Simulation summary

Sc$_6$Se$_5$ in C2/m, monoclinic / DFT (r2SCAN) / electrons per atom (filled shells, Sc 3d) 2.0 / band centre from the Fermi level (filled shells, Sc 3d) -2.82 eV / electrons per atom (filled shells, Se 4p) 4.7 / band centre from the Fermi level (filled shells, Se 4p) -5.35 eV
BaPt$_2$Ge$_2$ in C2/m, monoclinic / DFT (r2SCAN) / electrons per atom (filled shells, Ba 5p) 6.0 / band centre from the Fermi level (filled shells, Ba 5p) -13.84 eV / electrons per atom (filled shells, Pt 5d) 9.0 / band centre from the Fermi level (filled shells, Pt 5d) -3.69 eV / electrons per atom (filled shells, Ge 4s) 1.6 / band centre from the Fermi level (filled shells, Ge 4s) -8.59 eV